Task: estimate the rev-vdW-DF2 result for SiHOH adsorbate on the silicon-terminated (112) face of tetragonal-phase WSi2 (remark: this method missed its lab check).
Answer: formation energy relative to H2O(g), SiH4(g) and H2(g) -1.41 eV